Simulation summary

At the DFT-LDA level, SrCaPt6O8 [Pm-3, No. 200] (remark: doubtful: it includes the strain energy of another functional's geometry) shows a CaPt3O4–SrPt3O4 mixing energy (Pm-3n endmembers as reference) of -7.191 meV atom⁻¹.